Calculated properties

Task: estimate the optB88-vdW//rev-vdW-DF2 result for the reaction Cu(acac)2* → Cu(acac)* + acac* on Al-terminated θ-CuAl2(001) precovered with 21.9 Cu per nm² (1.83 nm² cell, acac: acetylacetonate) (remark: the same calculation in rev-vdW-DF2 missed its lab check on clean surfaces' barriers; the barrier may be far too high, as the path may not begin at the reactant's lowest pose; the surface itself rearranges; counts from the reactant's rearranged layer; the layer is metastable; the clean surface's value is doubtful; it binds differently on the clean surface).
Answer: energy of the transition state less that on the clean surface, both relative to the gas 1.19 eV

Q: What does RPBE//rev-vdW-DF2 give for the surface reaction NH3* → NH2* + H* over Ir(111) in the presence of 1.9 adsorbed acac groups per nm² (1.61 nm² cell, acac: acetylacetonate) (remark: the clean surface's cell may differ in width)?
A: The energy of the transition state less that on the clean surface, both relative to the gas is 0.11 eV.

Task: estimate the rev-vdW-DF2 result for the reaction Ru(EtCp)(dmpd)* → Ru(CH3C(CH)CHC(CH2)CH3)(EtCp)* + H* on Ru(0001) precovered with 7.5 NH per nm² (1.59 nm² cell, dmpd: 2,4-dimethylpentadienyl) (remark: this method missed its lab check on clean surfaces' barriers; it binds differently on the clean surface).
Answer: energy of the transition state less that on the clean surface, both relative to the gas 0.93 eV

Q: What does optB88-vdW//rev-vdW-DF2 give for MoBr4(ads) → MoBr3(ads) + Br(ads) on Mo(110) at an I precoverage of 5.3 nm⁻² (1.12 nm² cell) (remark: the same calculation in rev-vdW-DF2 missed its lab check on clean surfaces' barriers; the barrier may be too high, as the path starts above the reactants' lowest state; the layer rearranges into a higher form than its reference, and a lower one may exist; the barrier may be too low, as DFT didn't follow the whole path; the clean surface's value is doubtful)?
A: The energy of the transition state less that on the clean surface, both relative to the gas is 4.45 eV.

Q: What does rev-vdW-DF2 give for the reaction MoO2Cl2* → MoOCl2* + O* on Si-terminated tetragonal MoSi2(112) precovered with 16.9 Si per nm² (1.24 nm² cell) (remark: this method missed its lab check on clean surfaces' barriers; the layer has a lower arrangement that the search missed; the saddle has no imaginary mode on a rigid slab; the surface itself rearranges; counts from the reactant's rearranged layer; the top may be too high, as its layer is in a higher form than the reactant's; the clean surface was searched harder than the layer; the saddle is mainly another motion than the bond's breaking; further bonds break past the saddle)?
A: The energy of the transition state less that on the clean surface, both relative to the gas is 0.41 eV.

Q: What does r2SCAN+rVV10//rev-vdW-DF2 give for the reaction Al(C2H5)3* → Al(C2H5)2* + C2H5* on Al/Ni-terminated NiAl(110) precovered with 3.0 (Cp) per nm² (1.64 nm² cell) (remark: the same calculation in rev-vdW-DF2 missed its lab check on clean surfaces' barriers; it binds differently on the clean surface; the clean surface's cell may differ in width)?
A: The energy of the transition state less that on the clean surface, both relative to the gas is 1.57 eV.

Q: What does RPBE//rev-vdW-DF2 give for the reaction RhCl(PF3)2* → RhCl(PF3)* + PF3* on Rh(111) precovered with 10.2 Si per nm² (1.57 nm² cell) (remark: the surface itself rearranges; only an estimate, as no saddle converged; the clean surface's value is doubtful)?
A: The energy of the transition state less that on the clean surface, both relative to the gas is -0.40 eV.

Q: What does rev-vdW-DF2 give for SiH2Cl2* dissociation to SiHCl2* + H* over Si-precovered, Si-terminated CoSi2(111) (16.1 adatoms/nm²) (1.12 nm² cell) (remark: this method missed its lab check on clean surfaces' barriers; the clean surface's value is doubtful; it binds differently on the clean surface)?
A: The energy of the transition state less that on the clean surface, both relative to the gas is 0.29 eV.

Task: estimate the optB88-vdW//rev-vdW-DF2 result for the reaction C6H6* → cyclo[CCHCHCHCHCH]* + H* on Si-terminated C54-TiSi2(111) precovered with 18.4 Si per nm² (1.36 nm² cell) (remark: the same calculation in rev-vdW-DF2 missed its lab check on clean surfaces' barriers; the surface itself rearranges; the layer rearranges into a lower form than its reference; the layer is metastable; only an estimate, as no saddle converged; it binds differently on the clean surface).
Answer: energy of the transition state less that on the clean surface, both relative to the gas -0.79 eV

Task: estimate the rev-vdW-DF2 result for the reaction CH* → C* + H* on Al/Sc-terminated Al3Sc(111) precovered with 14.6 N per nm² (1.16 nm² cell) (remark: this method missed its lab check on clean surfaces' barriers; the layer has a lower arrangement that the search missed; the barrier may be too high, as the path starts above the reactants' lowest state; the surface itself rearranges; counts from the reactant's rearranged layer; may include a further rebuilding of the surface).
Answer: energy of the transition state less that on the clean surface, both relative to the gas -0.11 eV

Task: estimate the r2SCAN+rVV10//rev-vdW-DF2 result for the reaction Ir(EtCp)(cod)* → Ir(cyclo[CH2CH2CHCHCH2CHCHCH])(EtCp)* + H* on Al/Ir-terminated IrAl(110) precovered with 4.5 Al per nm² (1.79 nm² cell, cod: 1,5-cyclooctadiene) (remark: the same calculation in rev-vdW-DF2 missed its lab check on clean surfaces' barriers; it binds differently on the clean surface).
Answer: energy of the transition state less that on the clean surface, both relative to the gas -1.51 eV